Calculated properties

r2SCAN meta-GGA gives a Si dangling bond (backed by two Ge and one Si) near the interface of HfO2/SiO2 on Si0.75Ge0.25(001) strained to Si (0.6 Å into the Si0.75Ge0.25 from interface 4, the lower (001) face of Si0.75Ge0.25 against SiO2, total charge +1, reaction: Si-H → bare Si + H on a nearby anion) (remark: one path at one site in one model; the products have a lower arrangement; the same calculation in HSE06 missed its lab check) a FS energy w.r.t. neutral passivated site + h⁺ at E_VBM(Si0.75Ge0.25) of 1.86 eV.